Simulation summary

the first transition state in the aqueous cleavage of the Si-O bond of SiF3-OPO(OH)2 (a cluster model of phosphosilicate glass) by OH⁻, 3 further explicit waters, etchant at 1 mol/L, associative path; at this point: Si-O forms and H transfer / B3LYP-D4/C-PCM / d(Si–O) for the bond to the leaving group 1.606 Å / unsigned wavenumber of the imaginary mode 169 cm⁻¹ / d(Si–O) of the forming bond 2.311 Å / angle between the forming bond and the leaving-group bond 82 °
AlCl₃ adsorbed at the bare TiN(111) surface terminated by Ti atoms, molecular adsorption, coverage 1.08 nm⁻² / r2SCAN+rVV10 (remark: the slab's magnetism is unchecked; the slab's magnetism is probably much exaggerated; at best metastable, as a reacted form is lower in r2SCAN+rVV10) / d$_{min}$(Al_ads-Ti_surf) 2.74 Å / d$_{min}$(Cl_ads-Ti_surf) 2.69 Å / largest Δd(Al-Cl) on adsorption 0.121 Å
Rh adatom on Rh(1 ML)/Ir(111), pseudomorphic / DFT (PBEsol) (remark: the same calculation in r2SCAN+rVV10 missed its lab check on metal adatoms; functionals disagree on its spin; the added element's arrangement is assumed) / energy change on adsorbing an isolated atom on the surface (negative if bound) -4.852 eV
TiSi2 [Fddd], Ti migration by the vacancy mechanism, self-diffusion, axes a < b < c / RPBE on r2SCAN geometries (remark: not checked against measurements; an upper bound; activation energies built on it missed their lab check) / diffusion barrier along [011] 3.57 eV / upper bound on the barrier to 3D long-range migration, E$_m$ 4.34 eV
V_O in a-In-Ga-O (In:Ga = 3:1), 180-atom model no. 1 / r2SCAN meta-GGA (remark: a learned potential made the glass; not checked against measurements) / long-range migration barrier from the lowest-energy site, charge state +2 1.34 eV
(10$\bar{1}$0)-oriented AlN whose outermost Al atoms each carry one NH$_2$ and whose outermost N atoms each carry one H, O atom (in ClMoO2; bonded to Mo; accepting an H bond from N; one of 2 alike) of the adsorbed product of the step N-H* + MoO2Cl2 → N-MoO2Cl* + HCl, θ = 1.08 nm⁻² / r2SCAN on r2SCAN+rVV10 geometries (remark: the product may have lower forms) / ground-state q$_{Bader}$(O) -0.94 e / Q$_{Bader}$ of O (final state, incl. core-hole charge) -0.62 e / Bader electrons gained by the adsorbate upon core-hole creation (overestimates the charge transfer) 0.38 / spread of initial-state O 1s binding-energy shifts over like sites (maximum minus minimum) 0.32 eV
c-Si, $\mathrm{Tc_{Si}}$, charge 0, spin 1/2, about D2d symmetry, nucleus: Si with 4 Si at 2.36 Å, 7.69 Å from the atom with the most spin, mean of 4 alike / DD-PBE0 on HSE06 geometries (remark: the isotropic part lacks core polarization) / ²⁹Si isotropic hyperfine coupling constant -1.61 MHz / axial component b of the ²⁹Si hyperfine tensor (A∥ = a + 2b) -0.32 MHz
an isolated pair of neutral Na and Rh atoms, lowest electronic state found, the interaction energy over the bare nuclei's repulsion / scalar-relativistic r2SCAN (remark: not checked against measurements) / interatomic screening function at 0.2 Å separation 0.257 / interatomic screening function at 0.25 Å separation 0.198 / interatomic screening function at 0.3 Å separation 0.155 / interatomic screening function at 0.35 Å separation 0.124 / interatomic screening function at 0.4 Å separation 0.102 / interatomic screening function at 0.45 Å separation 0.0838
gaseous TiCl4(AsH3)⁻, doublet, anion of: (arsine)tetrachlorotitanium / ωB97X-D3(BJ) / shortest central atom–ligand distance d(Ti–Cl) 2.303 Å / maximum centre-to-ligand Ti–Cl distance 2.317 Å / internuclear separation R(Ti–As) 2.734 Å / minimum As-Ti-Cl angle 79 ° / ∠(As–Ti–Cl)_max 176 ° / smallest Cl–Ti–Cl valence angle 97 °
clean TiN(100) versus amorphous SiO$_2$ with a surface OH density of 4.1 per nm², initial uptake of HfCl4 after the inhibitor aniline (100 Pa; a full layer wherever it stays), precursor pressure of 10 Pa / transition-state theory on r2SCAN+rVV10 (no better than guessing on published processes) (remark: this method missed its lab check on sticking probabilities; first steps on ideal surfaces, not a film's selectivity; one patch of a glass that a learned potential made; the slab has a lower form; this approach missed its lab check on selectivity; uptake on TiN(100) is rough) / log10 of the uptake rate on TiN(100) over that on SiO$_2$ at 150 °C -16.4 / log10 of the uptake rate on TiN(100) over that on SiO$_2$ at 250 °C -14.2 / log10 of the uptake rate on TiN(100) over that on SiO$_2$ at 350 °C -12.6
4H-SiC [P6$_3$mc, #186], $\mathrm{Ta_{i}}$, 4H polytype, charge 0, spin 1/2, about C3v symmetry, nucleus: C with 4 Si at 1.87 to 1.89 Å, 5.03 Å from the atom with the most spin, mean of 3 alike / HSE06 hybrid DFT / A$_{iso}$(¹³C) 11.6 MHz / anisotropic ¹³C HFC A$_{aniso}$ (A∥ = A$_{iso}$ + 2A_aniso) 0.56 MHz / local spin population from Voronoi analysis 0.006 electrons / s-orbital spin population in the atom's PAW sphere 0.002 electrons / N$_p$↑ − N$_p$↓ in the atom's PAW sphere 0.002 electrons
wurtzite GaN with Gd on 8.33% of the cation sites, (0001) film at 0% biaxial strain, one quasi-random Ga44Gd4N48 cell / r2SCAN meta-GGA (remark: not checked against measurements) / low-frequency dielectric constant for E ⊥ c, clamped cell 10.29 / static dielectric constant along c at fixed strain 11.71
m-HfO2, Tc on Hf's site, net spin 2 μB at charge -1 and 1 μB at charge -2 / HSE06 hybrid DFT (remark: the host also self-traps holes; such values missed their lab check) / emission linewidth at 0 K for hole capture by the -2 charge state 0.52 eV
indium gallium oxide (amorphous, 1 In per 1 Ga), In atom (bonded to 6 O at 2.06 to 2.39 Å), defect-free quenched configuration #2 / HSE06 on r2SCAN geometries (remark: such values missed their lab check, which had only other elements; a learned potential made the glass) / ¹¹⁵In C_Q -244 MHz
α-cristobalite SiO2(101) with 4.9 F per nm², recoil ejection of O from the surface, kick 50° from the outward normal at a random open azimuth to the O atom, which has 2 O-Si bonds to the surface and lies 1.42 Å below the highest atom, 1.63 nm² cell at 0 K / r2SCAN molecular dynamics (remark: not checked against measurements) / outward E$_{kin}$ of O after escape (estimate for 14.05 eV recoil) 0.18 eV / outward E$_{kin}$ of O after escape (estimate for 21.16 eV recoil) 3.99 eV
a proton bound to O at the 180° domain wall on (100) in tetragonal PbTiO3, with a and b clamped to SrTiO3, charge +1, defect at (0.5, 0.5, 0) of the non-polar parent's cell, one defect per 65 Å² of wall / r2SCAN+rVV10 (remark: not checked against measurements; uncorrected for its images' field, which can attract the wall) / binding energy between defect and domain wall, E$_b$ > 0 for attraction 0.170 eV / magnitude of the energy change of the defect from one domain to the other 0.001 eV
Si–Si cleavage step in silicon wet etching by aqueous HF$_2$⁻ with NH$_4$⁺ (cluster model Si(OH)$_3$-SiH$_3$), with 3 extra water molecules treated explicitly, 1 mol L⁻¹ preassembled etchant, via an associative pathway / B3LYP-D4/C-PCM (remark: this method missed its lab check) / free energy difference at 25 °C between the two points that fix the ωB97M-V barrier (upper minus lower) 101.6 kJ mol⁻¹
180° (100) wall between ferroelectric domains of Pca21 orthorhombic Hf$_{0.5}$Zr$_{0.5}$O$_2$, with the tetragonal pattern kept and the polar layers shifted by half a cell, cations ordered in planes that alternate along c, at -2% biaxial strain across the polar axis / LDA on r2SCAN+rVV10 geometries (remark: not checked against measurements) / areal energy density of the domain wall 495.4 mJ/m²
m-ZrO$_2$, $\mathrm{C_{O}}$–$\mathrm{C_{O}}$ pair, charge-state-specific ground-state geometry / r2SCAN meta-GGA (remark: not checked against measurements) / relaxation volume of the defect with charge +2, electron chemical potential at the VBM 2.7 Å³ / relaxation volume of the defect with charge +2, electron chemical potential at the CBM 2.9 Å³ / slope of defect formation energy vs. (001) biaxial tensile strain, charge state +2, Fermi level at VBM -66 meV/% / strain coefficient of the formation energy for uniaxial stress along [100], tension positive, charge state q = +2, E$_F$ = VBM -3 meV/%
glassy Si$_4$O$_5$N$_2$, one Xe atom, most favorable site in one cell, center to nearest glass atom 2.83 Å before insertion, shortest contact after insertion 3.00 Å for Xe–O, no thermal motion / r2SCAN+rVV10 (remark: a learned potential made the glass) / highest harmonic frequency from the guest-only partial Hessian 110 cm⁻¹ / guest harm. vib. freq. (2nd highest, glass fixed) 80 cm⁻¹ / harmonic vibrational frequency of the guest's 3rd highest mode with the glass atoms frozen 50 cm⁻¹
SiH2I adsorbed on Si-terminated CoSi2(111) precovered with 6.3 I per nm², 1.12 nm² cell / rev-vdW-DF2 / d$_{min}$(Si–Co), adsorbate Si to surface Co 2.29 Å / shortest bond from adsorbate Si to surface Si 2.88 Å / largest Si-H bond length inside the adsorbate 1.50 Å / Si–I bond length in the adsorbate 2.61 Å
gallium zinc oxide (amorphous, 1 Ga per 5 Zn), H atom (neighbours Zn at 1.73 Å (which has 4 O), Zn at 1.79 Å (4 O); nearest O at 2.27 and 2.48 Å) with the most spin in its sphere at interstitial H (charge 0; as H on metal; nearest metals Zn at 1.7 Å, Zn at 1.8 Å, Zn at 2.4 Å, Zn at 2.7 Å and Zn at 3.4 Å) / HSE06 on r2SCAN geometries (remark: a learned potential made the glass; the structure isn't a minimum in HSE06; this form is never the stable one in HSE06) / s-orbital spin population in the atom's PAW sphere 0.195 electrons
amorphous InGaZnO$_4$ with a low mass density of 4.75 g cm⁻³, O atom (bonded to 2 Ga and 1 Zn; 3.35 Å from the defect) at an O vacancy (charge +2; the missing O was bonded to 2 In and 2 Zn; nearest metals Zn at 1.9 Å, Zn at 2.3 Å, In at 2.3 Å, In at 3.0 Å and Zn at 3.3 Å) / HSE06 on r2SCAN geometries (remark: such values missed their lab check; a learned potential made the glass; the structure isn't a minimum in HSE06; includes a lasting rearrangement of the glass) / ¹⁷O NMR quadrupolar coupling parameter C_Q 4.01 MHz
bare Cu(111) surface, ordered monolayer of the thiol C10H5F17S (R-SH → RS* + ½ H2, R = 1H,1H,2H,2H-perfluorodecyl), areal density 2.6 nm⁻², 1-molecule supercell / BEEF-vdW on rev-vdW-DF2 geometries (remark: not checked against measurements; without the metal adatoms that real thiolates bind) / per-molecule reaction energy ΔE$_r$ (from the uncoated surface and gaseous reactant, ΔE$_r$ < 0 favorable) -1.34 eV